Computed values

We ran DFT-r2SCAN on Ca2PtRhO6 [P21/m] and found that its density is 6.99 g/cm³, its energy above competing phases is 5 meV/atom, its cohesive energy is 5.08 eV/atom and its states at Fermi level is 0.30 per eV per atom. When RbGd2F7 [C2/m] is calculated with DFT-PBE, the formation energy is -3.77 eV/atom. When Li2BaS2 [I4/mmm] is calculated with DFT-r2SCAN, the magnetic moment is 0.00 μB/atom. When Cs2PtAu2(CN)4 [C2/m] is calculated with r²SCANh, the magnetic moment is 0.00 μB/atom. We ran DFT-r2SCAN on KIrCl4F2 [C2/c] and found that its magnetic moment is 0.00 μB/atom. We ran r²SCAN+rVV10 on TaSiI3Cl5 [Pm] and found that its calculated band gap is 1.61 eV. When Hf5Nb2Te4 [I4mm] is calculated with r²SCAN+rVV10, the density is 10.05 g/cm³, the energy above competing phases is 26 meV/atom, the cohesive energy is 5.79 eV/atom and the states at Fermi level is 0.77 per eV per atom. We ran an optimally tuned hybrid (PBE-based) on KH2PO4 (potassium dihydrogen phosphate) [Fdd2] and found that its calculated excess of the least direct gap over the band gap, by the optimally tuned hybrid is 0.02 eV, its tuned share of exact exchange at short range is 39.7 % and its spread of the Wannier function that it's tuned on is 3.44 Å².